* clean strained-Si (001) surface (2×1, −1.5% in-plane strain), reaction AsH3(g) → AsH2* + H* (dissociative adsorption) at the two atoms of one dimer (bare Si and bare Si), cell cross-section 2.29 nm² parallel to the surface: RPBE//r²SCAN+rVV10 (remark: not checked against measurements) E_ads before reaction (negative = bound) -0.41 eV, energy of the product relative to the separated reactants -1.82 eV
* α-cristobalite SiO2(101) with 4.9 Si-CH3 per nm², etch step (*O)3Si(CH3) + H2O(g) → (*O)3Si(OH) + CH4(g) (H2O replacing CH3), computational cell spanning 1.63 nm² in the surface plane: HSE06-D3(BJ)//r²SCAN+rVV10 with a CCSD(T) cluster correction (remark: not checked against measurements) adsorption energy E_ads before reaction (negative = exothermic) -0.30 eV, energy of reaction for infinitely separated reactants and products -1.18 eV, energy of the adsorbed products relative to the separated reactants -1.28 eV, desorption energy of the gas-phase product 0.10 eV